- GaAlN2(100) [Pmc21], outermost layer GaN, subsurface AlN, from the bulk band edges: HSE06 ionization energy 6.76 eV
- Ag2CdSiTe4(001) [I-42m], outermost layer half a plane of Ag, subsurface 2 Te, from the bulk band edges: HSE06 ionization energy 5.03 eV
- Ho2Zn(SO4)2(TeO3)2 [P-1], (011) surface, ending in O over half a plane of S2O2, O, O and Ho, from the bulk band edges: r2SCAN (remark: 4f levels left out) ionization energy 9.54 eV
- MgZnSi2As4 [I-4], (001) surface, ending in half a plane of MgSi over 2 As, from the bulk band edges: HSE06 ionization energy 4.70 eV
- Sr3ZnNb2O9(10-11) [P-3m1], outermost layer half a plane of ZnO2, subsurface SrO, from the bulk band edges: r2SCAN ionization energy 5.84 eV
- In2Te2S(110) [Imm2], outermost layer Te, subsurface In, from the bulk band edges: r²SCAN+rVV10 ionization energy 6.00 eV
- CaRuO4 [Pbcn], (001) surface, ending in O over O, from the bulk band edges: r2SCAN ionization energy 6.33 eV
- Mg2HgCdSe4(101) [I-42m], outermost layer half a plane of Se, subsurface Mg, Se and Cd, from the bulk band edges: HSE06 ionization energy 6.52 eV
- Cu3POSe3(001) [Cm], outermost layer half a plane of Cu, subsurface 2 Se, from the bulk band edges: HSE06 ionization energy 4.79 eV
- SrIr2P2 [P3221], (10-11) surface, ending in P over Ir, from the bulk band edges: HSE06 ionization energy 4.38 eV
- C8H10K2N2Zn(11-1) [C2/c], outermost layer H, subsurface half a plane of H, H and C, from the bulk band edges: r²SCAN+rVV10 ionization energy 5.44 eV
- Pb2O3 [P21/c], (001) surface, ending in Pb (out of PbO) over O, O (out of PbO), Pb, O, O, Pb, PbO, O, O, PbO and Pb, from the bulk band edges: HSE06 ionization energy 5.90 eV
- Ba2ZnS3(100) [Pnma], outermost layer Zn, subsurface S, from the bulk band edges: HSE06 ionization energy 5.47 eV
- Cu2MgO4(211) [I41/a], outermost layer O, subsurface O and MgO, from the bulk band edges: HSE06 ionization energy 7.85 eV
- N-Nb2O5(30-1), outermost layer O, subsurface NbO2, from the bulk band edges: r2SCAN ionization energy 7.07 eV; vs observed: Nb2O5 (phase not stated): ionisation energy = 7.79 eV
- tetragonal perovskite TiSnO3 [P4mm], (100) surface, ending in SnO over TiO2, from the bulk band edges: r2SCAN ionization energy 4.69 eV